DFT results

Ca2BaS3 (space group Immm, no. 71) was studied in PET-OMAD-S (machine-learned potential), where its V/N equals 26.5 A^3/atom. Within r²SCAN, BaP (space group P-62m, no. 189) is found to have a V/N of 33.6 A^3/atom. Zn2CdSTe2 (space group I-4m2, no. 119) (-3% uniaxial strain parallel to [001]) was studied in Stillinger-Weber (force field), where its V/N equals 26.8 A^3/atom. Within r2SCAN+rVV10, Cs2PbBr4 (space group C2/m) (-1% biaxial strain in the (010) plane) is found to have a V/N of 38.4 A^3/atom.